DFT results

Q: What does hybrid DFT (HSE06) give for Ag2PdF3Br (space group Amm2)?
A: The calculated band gap is 2.0 eV.

Task: estimate the hybrid DFT (HSE06) result for Ti3AuN (space group Pm-3m) (ε_biax = +3% in the (001) plane, all other strains zero).
Answer: calculated band gap 0.0 eV

Task: estimate the DFT-PBEsol result for ordered Ge0.75Si0.25 (space group P-4m2) (at p = 8 GPa).
Answer: calculated band gap 0.3 eV

Task: estimate the hybrid DFT (HSE06) result for Al5N2P3 (space group R3m).
Answer: calculated band gap 0.7 eV

Task: estimate the HSE12s result for Ta2MnFeRu4 (space group I4/mmm).
Answer: calculated band gap 0.0 eV

In experiments on ZnGeP2 (I-42d), the band gap is 2.2 eV.
Task: estimate the hybrid DFT (HSE06) result for ZnGeP2 (space group C222).
Answer: calculated band gap 0.9 eV

Task: estimate the hybrid DFT (HSE06) result for W2VSi2C5 (space group P3m1).
Answer: calculated band gap 0.0 eV

Q: What does HSE12s give for Cs2Hg3Hf2S8 (space group P-1)?
A: The calculated band gap is 3.1 eV.

Q: What does optB88-vdW give for IrAl5 (space group Pmmm) (+2.4% biaxial strain in the (010) plane, other dimensions held)?
A: The calculated band gap is 0.0 eV.

Task: estimate the hybrid DFT (HSE06) result for Sc3Al3P2O6 (space group C2/m).
Answer: calculated band gap 2.3 eV

Q: What does hybrid DFT (HSE06) give for Ba2GeO4 (space group I4/mmm)?
A: The calculated band gap is 4.2 eV.

Q: What does DSH give for CdI2-type SiS2 (under biaxial strain of +1.5% in the (0001) plane)?
A: The calculated band gap is 2.6 eV.